DFT results

compound, symmetry, case, functional, remark, result
monoclinic ZrO2, -, "H(i)–Ta(Zr) complex, charge -1, spin 1/2, about C1 symmetry, nucleus: O with 2 Zr at 2.02 to 2.11 Å, 1 Ta at 2.09 Å and 1 H at 2.15 Å, 2.09 Å from the atom with the most spin", hybrid DFT (HSE06), -, isotropic ¹⁷O hyperfine constant A_iso 3.38 MHz; ¹⁷O dipolar hyperfine coupling T (A∥ = a_iso + 2T) -3.38 MHz; eQV_zz/h at the ¹⁷O nucleus -2.00 MHz; quadrupolar asymmetry parameter ηQ 0.62; ∫(ρ↑ − ρ↓) dV over the atom's Voronoi cell 0.036 electrons; spin-up minus spin-down p occupation in the atom's PAW sphere 0.003 electrons
baddeleyite-type HfO2, -, "Li(i)–Ti(Hf) complex, charge -1, spin 1, about C1 symmetry, nucleus: O with 2 Hf at 2.00 to 2.08 Å, 1 Li at 2.07 Å and 1 Ti at 2.19 Å, 2.19 Å from the atom with the most spin", hybrid DFT (HSE06), -, isotropic ¹⁷O hyperfine constant A_iso 2.36 MHz; ¹⁷O dipolar hyperfine coupling T (A∥ = a_iso + 2T) -0.73 MHz; eQV_zz/h at the ¹⁷O nucleus -0.70 MHz; quadrupolar asymmetry parameter ηQ 0.79; ∫(ρ↑ − ρ↓) dV over the atom's Voronoi cell 0.032 electrons; net s-electron spin within the atom's projector augmented-wave sphere -0.001 electrons
α-Al2O3, -, "Au(i) defect, charge 0, spin 1/2, about C1 symmetry, nucleus: O with 3 Al at 1.82 to 1.95 Å and 1 Au at 2.23 Å, 2.23 Å from the atom with the most spin", DD-PBE0 on HSE06 geometries, this charge is never the stable one, isotropic ¹⁷O hyperfine constant A_iso -111 MHz; ¹⁷O dipolar hyperfine coupling T (A∥ = a_iso + 2T) -25.4 MHz; eQV_zz/h at the ¹⁷O nucleus 1.75 MHz; ∫(ρ↑ − ρ↓) dV over the atom's Voronoi cell 0.146 electrons
ordered Hf0.5Zr0.5O2, Pc, "Co(Hf) defect, polar orthorhombic phase, Hf and Zr in alternate (001) planes, charge -1, spin 2, about C1 symmetry, nucleus: O with 1 Hf at 2.10 Å, 2 Zr at 2.11 to 2.23 Å and 1 Co at 2.22 Å, 2.22 Å from the atom with the most spin", r2SCAN on HSE06 geometries, in a test radical the isotropic part was over 25% off the all-electron value, isotropic ¹⁷O hyperfine constant A_iso -10.6 MHz; ¹⁷O dipolar hyperfine coupling T (A∥ = a_iso + 2T) -3.84 MHz